First-principles data

| Compound | Symmetry | Functional | Enthalpy of formation [eV/atom] | experimental value |
|---|---|---|---|---|
| FeZn | P4/mmm | r2SCAN | -0.01 | - |
| melilite-type MgBa<sub>2</sub>Ge<sub>2</sub>O<sub>7</sub> | - | r2SCAN | -2.60 | - |
| Bi<sub>4</sub>ZnLa<sub>2</sub> | P-4m2, No. 115 | r2SCAN+rVV10 | -0.78 | - |
| ZrSi2 | Cmcm | r2SCAN | -0.66 | formation enthalpy -159 kJ/mol, or -0.549 eV/atom (C49, 298 K) |
| rock-salt lanthanum monotelluride | Fm-3m, No. 225 | PBEsol | -1.60 | formation enthalpy -279.2 kJ/mol (298 K, Knudsen effusion mass spectrometry) |
| VNb<sub>2</sub> | I4/mmm, No. 139 | r2SCAN | 0.03 | - |
| Pd<sub>2</sub>B | Pnnm, No. 58 | r2SCAN | -0.28 | - |
| NaPd4Zn8 | I4/mmm | r2SCAN | -0.37 | - |
| PtNi<sub>7</sub>Si<sub>8</sub> | P-1, No. 2 | r2SCAN | -0.50 | - |
| Ta2NiBe16 | R3m | r2SCAN | -0.25 | - |
| orthorhombic triiron boride | - | r2SCAN | -0.16 | - |
| Lu(SeO3)F | P-1 | r2SCAN+rVV10 | -2.58 | - |